Computed values

| Crystal | Symmetry | System | Theory | Result | observed |
|---|---|---|---|---|---|
| chalcopyrite-type ZnSiP₂ | - | - | GGA-PBE | E_f -0.3 eV per atom | formation enthalpy -123.9 kJ/mol |
| Zr₄Co₄Bi₃Sb | P4̄3m | - | GGA-PBE | refractive index difference ne − no 0.000 | - |
| orthorhombic KCNS | - | phosphorus replacing nitrogen, 1 out of 8 | r²SCAN | lattice constant a 6.766 Å; b 6.764 Å; length of lattice vector c 7.652 Å; average nearest-neighbor distance at the doped site 1.588 Å; per-atom volume change ΔV/V0 4.396 % | - |
| NiSn (110) surface | Pnma | thickness t = 9.6 Å | GGA-PBEsol | calculated bandgap energy 0.0 eV | - |
| WMoTeS₃ | - | free-standing 2D crystal | GGA-PBE | ΔE_mix vs. isostructural 2D WMoTe₄ and 2D WMoS₄ -38.98 meV/atom | - |
| HfSiO₄ | Cmmm | - | HSE06@PBE | calculated bandgap energy 3.8 eV | HfSiO4 (amorphous): band gap 6.0 eV |
| SnGeSi₈C₁₀ | P1 | - | PET-MAD-S 1.6 (machine-learned potential) | bulk modulus B 196 GPa | - |
| In2Au3Sb5 | R3m | (11-20) surface, 6.7 Å film | GGA-PBEsol | average distance from each atom to its closest neighbor 2.723 Å; film thickness measured between the outermost atomic centers 5.316 Å; minimum atomic pair distance r_min 2.617 Å | - |